Computed values

W65P35 (amorphous), quenched from the melt
functional: LDA on PBEsol geometries
remark: a learned potential made the glass
density of states at the Fermi energy N(E_F): 0.56 states/(eV atom)

initially bare MgO(100), after adsorbing 11.4 HBr per nm², 1.41 nm² cell
functional: HSE06//r²SCAN+rVV10
remark: a rebuilt layer, which a real surface needn't reach
vacuum level shift relative to the unmodified surface, referenced to the electrostatic potential deep in the slab: 2.60 eV

bare, unpassivated (-111) surface of the monoclinic polymorph of HfO2, surface O atom (bonded to 2 Hf, and to Ti of the adsorbate; 0.1 Å above the adsorbate-free surface's top heavy atom) beside intact adsorbed TiCl4, adsorbate coverage of 0.76 per nm²
functional: PBEsol ΔSCF on r²SCAN+rVV10 geometries
remark: its lab check passed, but had no case like this
O 1s core-electron binding energy (CEBE) from the adsorbate-free substrate's vacuum level on a scale anchored to one measured line: 536.36 eV
E_B(O 1s) − E_B(substrate O 1s): 0.70 eV

clean Si(001)-2×1, with its top layer of Ge, reaction In (adatom) + Ge (top layer) → In (top layer) + Ge (adatom) (incorporation of an adatom), 2.36 nm² cell
functional: RPBE//r²SCAN+rVV10
remark: not checked against measurements
ΔE of incorporation (negative = energetically favorable): 0.59 eV

ZnEt2 adsorbed on a free sheet of graphene, molecular adsorbate, areal density 0.77 nm⁻²
functional: r²SCAN+rVV10
deformation energy of the substrate: 0.00 eV
ΔE_def of the adsorbate: 0.01 eV
interaction energy between the deformed adsorbate and the deformed surface: -0.51 eV
nonlocal dispersion contribution to the adsorption energy: -0.32 eV

wz-AlN:Zn,Si with 8.33% Zn and 8.33% Si as percentages of all cation sites, Al40Zn4Si4N48 SQS (one configuration), (0001) film strained biaxially by 0%, homogeneous +P to -P or reverse switching through the layered hexagonal structure
functional: DFT-LDA
remark: the same calculation in r2SCAN+rVV10 missed its lab check; real films switch at far lower fields
theoretical intrinsic coercivity from the steepest slope of the polarization-reversal path, forward: 37.3 MV/cm
backward-switching intrinsic E_c, from the steepest gradient of the energy–polarization path: 38.0 MV/cm

SiMe3Cl adsorbed on bare monoclinic WO3(001), molecular adsorbate, areal density 0.92 nm⁻²
functional: r²SCAN+rVV10
shortest Cl-W bond length between adsorbate and surface: 2.88 angstrom
largest Δd(Si-Cl) on adsorption: 0.046 angstrom

loss of one H atom from adsorbed CHNCHC to the Co/Si-terminated CoSi(100) surface, leaving CCHNC* and H*
functional: rev-vdW-DF2
remark: this method missed its lab check
activation energy (E_a) relative to the adsorbed reactant state: 0.99 eV

reactant complex (RC) of the protolysis SiHCl3(g) + HN(CH3)2(g) → SiCl3N(CH3)2(g) + H2(g), spin multiplicity 1
functional: ωB97X-D3(BJ)
S − ΣS(free reactants) at 298 K, 1 bar: -165.4 J/(mol K)
q_Hirshfeld (first reactant fragment): -0.25 e

Si0.5Ge0.5(100)-(2×1), with one H on each dimer atom, reaction Si-H* + AsH3 → Si-AsH2* + H2, 1.22 nm² cell, gas at 10 Pa
functional: transition-state theory on HSE06-D3(BJ)//r²SCAN+rVV10
remark: r2SCAN+rVV10 missed its lab check on sticking probabilities; one random arrangement of the alloy; with estimated vibrations
log10(r_net / s⁻¹) per site at 150 °C, competing reactions neglected: -18.9
log10(r_net / s⁻¹) per site at 250 °C, competing reactions neglected: -15.0
log10(r_net / s⁻¹) per site at 350 °C, competing reactions neglected: -12.3
log10(r_net / s⁻¹) per site at 450 °C, competing reactions neglected: -10.3

α-quartz SiO2 (P3221), Ge on Si's site next to Mg on Si's site, charge -2
functional: r2SCAN meta-GGA
remark: such values missed their lab check
initial-state ΔE_B(O 1s) w.r.t. perfect crystal (one atom at r = 3.1 Å from defect center, higher-valued of 2 site types at this r): -1.64 eV
initial-state Si 2p ΔBE referenced to the defect-free host (1 atom, distance to defect center 3.5 Å, algebraic minimum over 2 nonequivalent sites at that distance): -2.50 eV
initial-state ΔE_B(Si 2p) w.r.t. perfect crystal (one atom at r = 3.5 Å from defect center, higher-valued of 2 site types at this r): -1.45 eV
O 1s XPS binding energy shift from the pristine host (initial-state approximation, one atom 3.7 Å away from the defect center): -1.75 eV
Si 2p XPS binding energy shift from the pristine host (initial-state approximation, one atom 3.8 Å away from the defect center): -2.49 eV
Si 2p XPS binding energy shift from the pristine host (initial-state approximation, one atom 3.9 Å away from the defect center): -1.36 eV

t-phase ZrO2 (P42/nmc) with 6.25% Co (cation-site basis) and 3.12% compensating O vacancies (O-site basis), zero pressure, one Zr30Co2O62 SQS
functional: r2SCAN meta-GGA
remark: not checked against measurements
one third of the trace of the optical dielectric tensor: 5.03

Al (No. 225), cleavage along a (111) plane doped with Zr at Al sites, Γ_Zr = 3.63 nm⁻² (1 per 4 primitive 2D cells), cell charge q = 0, cleaved between atomic planes spaced by 2.30 Å
functional: r2SCAN meta-GGA
cohesive stress at a rigid separation of 0.25 Å: 10.9 GPa
cohesive stress at a rigid separation of 0.45 Å: 13.9 GPa
cohesive stress at a rigid separation of 0.52 Å: 14.1 GPa
cohesive stress at a rigid separation of 0.65 Å: 13.7 GPa
cohesive stress at a rigid separation of 0.9 Å: 11.6 GPa
cohesive stress at a rigid separation of 1.4 Å: 7.26 GPa

3C-SiC (No. 216), Ca_{C} defect, defect charge +3, spin moment 1 μ_B, off-site Ca configuration, scattering by free carriers excluded
functional: HSE06 (partly with r²SCAN force constants) + T-matrix and Boltzmann transport
remark: the same calculation in r2SCAN missed its lab check on dopants that give free carriers; the defect's scattering is probably a little low; leaves out scattering by the defect's spin or reorientation; may not be converged in the phonon mesh; rough, as it's largely extrapolated to long waves; from a small supercell, whose images affect the defect strongly
lattice thermal conductivity (LTC) with 1 × 10^21 defects/cm^3 at T = 300 K: 51.9 W/m-K

intermetallic RuAl (No. 221), self-supporting film (orientation (110), thickness 1.05 nm), 5 layers of atoms, upper face decorated with ordered hydrogen adatoms (7.9 nm⁻²), J ∥ [1-10], T = 300 K
functional: RPBE on rescaled r²SCAN geometries
remark: not checked against measurements; functionals differ widely on its moments
ballistic conductance divided by width (G_b/W): 9.74 G₀/nm
ballistic conductance normalised to cross-sectional area: 0.707 ×10¹⁵ S/m²
ballistic conductance per unit area normalised by its bulk value: 0.532
conductivity relative to bulk at the same constant relaxation time: 0.442
ballistic conductance ratio G/G_clean (same crystallographic direction): 0.779

the reaction CH2CH* → C2H2* + H* on Al-terminated Al3Ta(110)
functional: harmonic transition-state theory on RPBE//rev-vdW-DF2
base-10 logarithm of the forward reaction rate constant in s⁻¹ at 200 °C: 0.8
base-10 logarithm of the forward reaction rate constant in s⁻¹ at 300 °C: 2.8
base-10 logarithm of the forward reaction rate constant in s⁻¹ at 400 °C: 4.3
log10 of the reverse rate constant in s⁻¹ at 300 °C, per site at unit coverages: 9.2

polar orthorhombic (Pca21) ZrO2 with Sn on 6.25% of the cation sites and uncompensated vacancies on 3.12% of the O sites, stress-free, one quasi-random Zr30Sn2O62 cell, uniform polarization reversal with the polar and spacer layers swapping roles
functional: r²SCAN+rVV10
mean distance moved by the anions relative to the cations: 0.533 angstrom
path-averaged Z* per anion: -1.98 e

Si–N bond-breaking reaction between H3PO4 and Si(OH)3-NHSiF3 (silicon nitride in the cluster approximation) under aqueous conditions, associative attack at 1 molar etchant, with 3 more water molecules included explicitly
functional: LC-ωPBE-D3(BJ)/SMD//B3LYP-D4
remark: this method missed its lab check
ΔG(INT3, adduct) vs. separated reactants at 25 °C: 60.5 kJ/mol
Gibbs energy of the fourth transition state relative to the separated reactants (Si-N breaks and 2 H transfers, 25 °C): 62.7 kJ/mol
ΔG of the product complex vs. separated reactants (25 °C): -8.8 kJ/mol

Pca2₁ HfO2 with Y on 12.5% and Nb on 12.5% of the cation sites, unstressed, one Hf24Y4Nb4O64 SQS, uniform polarization inversion, polar → tetragonal → reversed polar
functional: DFT (PBEsol)
remark: the same calculation in r2SCAN+rVV10 missed its lab check; real films switch at far lower fields
theoretical intrinsic coercivity from the steepest slope of the polarization-reversal path, forward: 10.8 MV/cm
backward-switching intrinsic E_c, from the steepest gradient of the energy–polarization path: 13.3 MV/cm

cubic In2O3, O_{i}-Ti_{In}, global-minimum configuration found for each charge state
functional: HSE06 hybrid DFT
remark: not checked against measurements
Fermi level above E_V at which the stable charge state changes between +1 and -1, for a hydrostatic volume change of -1.5%: 2.224 eV
Fermi level above E_V at which the stable charge state changes between +1 and -1, for a hydrostatic volume change of +1.5%: 2.161 eV
charge transition level ε(+1/-1) relative to the VBM at -2% biaxial strain in the (001) plane, most favorable defect orientation: 2.217 eV
charge transition level ε(+1/-1) relative to the VBM at +2% biaxial strain in the (001) plane, most favorable defect orientation: 2.114 eV
(+1/-1) charge transition level above the VBM at -1% strain under uniaxial stress along [110], most favorable defect orientation: 2.175 eV
(+1/-1) charge transition level above the VBM at +1% strain under uniaxial stress along [110], most favorable defect orientation: 2.167 eV

TiSi2 (Fddd), jump of one host Si atom into a neighboring Si vacancy, 2.67 Å jump with fractional vector 0, 0.32, 0, with a the shortest axis and c the longest
functional: DFT (PBEsol)
remark: not checked against measurements
activation barrier for the jump: 0.34 eV

non-polar orthorhombic (Pbcn) HfO2 with Zr on 75% of the cation sites, with the dopants filling adjacent cation planes in turn, normal to the polar phase's c axis, Zr24Hf8O64 supercell, cell shape and volume relaxed to zero stress
functional: r2SCAN meta-GGA
remark: not checked against measurements
energy difference from the polar Pca2_1 phase, E − E(Pca2_1): 59.2 meV per formula unit

Be + Tc system (two neutral atoms in free space), lowest-energy electronic solution found, head-on encounter, energy as E_CM
functional: scalar-relativistic r²SCAN
remark: not checked against measurements
apsis of the collision at 300 eV: 0.543 angstrom
apsis of the collision at 1000 eV: 0.3539 angstrom
apsis of the collision at 3000 eV: 0.2133 angstrom

amorphous oxide with a metal composition of In:Ga:Zn = 4:1:1, O atom (bonded to 2 In and 1 Ga; to 3 In and 1 Ga without the defect; 1.72 Å from the defect) at interstitial H (charge +1; as a hydroxyl; nearest metals In at 2.4 Å, In at 2.8 Å, In at 2.8 Å, In at 2.9 Å and Ga at 3.0 Å)
functional: LAK on r²SCAN geometries
remark: such values missed their lab check; a learned potential made the glass
electric quadrupole coupling constant C_Q of the O-17 nucleus: -3.05 MHz

wz-AlN:Ca,Zr with 8.33% Ca and 8.33% Zr as percentages of all cation sites, zero pressure, one Al40Ca4Zr4N48 SQS
functional: r2SCAN meta-GGA
piezoelectrically stiffened longitudinal sound velocity along the c axis: 9.52 km/s

clean NiSi(010) (Pnma setting, b the shortest axis), C atom (in C2H3O; bonded to 3 H and C) of reacted acetic acid (split into C2H3O (on Ni and Si) and OH (on Si)), adsorbate coverage of 0.89 per nm²
functional: r²SCAN+rVV10
remark: the thin slab distorts; the surface is metastable, as it has a lower form; other products may be lower
length of the shortest carbon–hydrogen bond: 1.09 angstrom
largest bonded C–H distance: 1.10 angstrom
d_C-C: 1.50 angstrom
z coordinate relative to the highest non-hydrogen atom of the slab without adsorbate: 2.8 angstrom

bare silicon (001) surface with a 2×1 reconstruction, band of the antisymmetric Si-H stretch of SiH2 bonded to C and Si (one mode per cell) at the reacting site after the step Si2H6(g) → Si2H5* + H* (at the two atoms of one dimer (bare Si and bare C)), simulation cell of 2.4 nm²
functional: rev-vdW-DF2
remark: the product may have lower forms
mean bond length ⟨r⟩ of the stretching bonds: 1.500 angstrom

surface reaction CH2NCH_ads → CH2N_ads + CH_ads at the Al-terminated (001) surface of θ-CuAl2
functional: harmonic transition-state theory on rev-vdW-DF2
remark: this method missed its lab check on barriers
base-10 logarithm of the forward reaction rate constant in s⁻¹ at 200 °C: -0.2
base-10 logarithm of the forward reaction rate constant in s⁻¹ at 300 °C: 2.1
base-10 logarithm of the forward reaction rate constant in s⁻¹ at 400 °C: 3.7
log10 of the reverse rate constant in s⁻¹ at 300 °C, per site at unit coverages: -5.2

the gas-phase dissociation LaCl2(OiPr) → LaCl(OiPr) + Cl
functional: PBE0-D3(BJ)//ωB97X-D3(BJ)
remark: not checked against measurements
0 K bond dissociation energy: 5.20 eV

W(110), with half a layer of O in threefold hollows (2×1), reaction H2 → H* + H* (with one H going to the surface's O), 1.13 nm² cell
functional: RPBE//r²SCAN+rVV10
remark: not checked against measurements
adsorbed-product state energy with respect to the isolated reactants: 0.21 eV

the gas-phase dissociation SnCl2Br2⁺ → SnClBr2⁺ + Cl
functional: ωB97M-V//ωB97X-D3(BJ)
remark: not checked against measurements
E_diss at 0 K: 1.38 eV

anti-aligned PtS2 bilayer with a lateral offset midway between those of AbC AcB and AbC BaC stacking, compressed along the stacking direction at 8 GPa, stacking written bottom first, anions in caps
functional: optB86b-vdW
remark: not checked against measurements; sensitive to the choice of valence shells
energy (enthalpy) measured from the AbC AcB registry: 82.00 meV per unit cell
vertical distance between the nearest atomic planes of adjacent layers: 2.368 angstrom